r2SCAN+rVV10 gives the reaction O-H* + MoO2Cl2 → O-MoO2Cl* + HCl at a full inhibitor layer of ethanol (bound by EtOH + OH* → C2H5O* + H2O; 3.4 per nm²), less one molecule per cell, on amorphous SiO₂ film surface with an areal OH density of 4.1/nm² (in-plane cell area 1.45 nm²) (remark: one patch of a glass that a learned potential made; the slab has a lower form) a Bader partial charge on the reacting O atom in the transition-state structure of -1.43 e, a Bader partial charge on the reacting H atom in the transition-state structure of 0.51 e, a Bader partial charge on the reacting Mo atom in the transition-state structure of 2.60 e and a Bader partial charge on the reacting Cl atom in the transition-state structure of -0.57 e.